formula, system, functional, remark, result
gaseous SnH2(PH3), name: dihydrido(phosphine)tin, G0W0@ωB97X-D3(BJ)//ωB97X-D3(BJ), not checked against measurements, "binding energy of occupied level 2 (counted from the highest, with levels of like energy grouped) 10.2 eV; binding energy of occupied level 3 (counted from the highest, with levels of like energy grouped) 11.2 eV; binding energy of occupied level 4 (counted from the highest, with levels of like energy grouped) 15.0 eV; binding energy of occupied level 5 (counted from the highest, with levels of like energy grouped) 15.5 eV; binding energy of occupied level 6 (counted from the highest, with levels of like energy grouped) 22.2 eV"
gaseous TeO2Cl2, name: dichlorodioxotellurium, G0W0@ωB97X-D3(BJ)//ωB97X-D3(BJ), not checked against measurements, "binding energy of occupied level 2 (counted from the highest, with levels of like energy grouped) 12.4 eV; binding energy of occupied level 3 (counted from the highest, with levels of like energy grouped) 13.2 eV; binding energy of occupied level 4 (counted from the highest, with levels of like energy grouped) 13.3 eV; binding energy of occupied level 5 (counted from the highest, with levels of like energy grouped) 13.7 eV; binding energy of occupied level 6 (counted from the highest, with levels of like energy grouped) 15.0 eV; binding energy of occupied level 7 (counted from the highest, with levels of like energy grouped) 15.6 eV"
gaseous GaH2(hmds), name: (bis(trimethylsilyl)amido)dihydridogallium, G0W0@ωB97X-D3(BJ)//ωB97X-D3(BJ), not checked against measurements, "binding energy of occupied level 2 (counted from the highest, with levels of like energy grouped) 10.3 eV; binding energy of occupied level 3 (counted from the highest, with levels of like energy grouped) 10.7 eV; binding energy of occupied level 4 (counted from the highest, with levels of like energy grouped) 10.8 eV; binding energy of occupied level 5 (counted from the highest, with levels of like energy grouped) 11.5 eV; binding energy of occupied level 6 (counted from the highest, with levels of like energy grouped) 11.9 eV; binding energy of occupied level 7 (counted from the highest, with levels of like energy grouped) 11.9 eV"
gaseous AlOI, name: iodooxoaluminium, G0W0@ωB97X-D3(BJ)//ωB97X-D3(BJ), not checked against measurements, "binding energy of occupied level 2 (counted from the highest, with levels of like energy grouped) 11.0 eV; binding energy of occupied level 3 (counted from the highest, with levels of like energy grouped) 11.6 eV; binding energy of occupied level 4 (counted from the highest, with levels of like energy grouped) 14.0 eV; binding energy of occupied level 5 (counted from the highest, with levels of like energy grouped) 22.6 eV; binding energy of occupied level 6 (counted from the highest, with levels of like energy grouped) 26.5 eV"